Computed values

Ag2SeO4 (Fddd)
functional: DD-r2SCANH with spin-orbit coupling
DD-r2SCANH minimum direct gap minus fundamental gap: 0.13 eV

CsBaBi (Pnma)
functional: DD-r2SCANH with spin-orbit coupling
DD-r2SCANH minimum direct gap minus fundamental gap: 0.00 eV

Cs10CrAs14O4I2 (P1)
functional: DD-r2SCANH with spin-orbit coupling
DD-r2SCANH minimum direct gap minus fundamental gap: 0.00 eV

Sr2Sc2O5 (C2/m)
functional: DD-r2SCANH with spin-orbit coupling
DD-r2SCANH minimum direct gap minus fundamental gap: 0.02 eV

Ca2SiO4 (dicalcium silicate) (Fd-3m)
functional: DD-r2SCANH
DD-r2SCANH minimum direct gap minus fundamental gap: 0.41 eV

NaTlBr4 (P21/c)
functional: DD-r2SCANH with spin-orbit coupling
DD-r2SCANH minimum direct gap minus fundamental gap: 0.00 eV

Mg2NbN3 (Cc)
functional: DD-r2SCANH with spin-orbit coupling
DD-r2SCANH minimum direct gap minus fundamental gap: 0.22 eV

Ca5Zr3Ge6SiTeO28 (P1)
functional: DD-r2SCANH with spin-orbit coupling
DD-r2SCANH minimum direct gap minus fundamental gap: 0.18 eV